Calculated properties

bare anatase TiO2(101), Cl atom (bonded to Ti of the surface) of reacted SiH2Cl2 (split into ClH2Si (on O and Ti) and Cl (on Ti)), coverage 0.86 per nm² | r²SCAN ΔSCF on r²SCAN+rVV10 geometries (remark: its lab check passed, but had no case like this; other products may be lower) | core-level Cl 2p3/2 binding energy (from the vacuum level of the adsorbate-free surface, calibrated to one measured line): 203.29 eV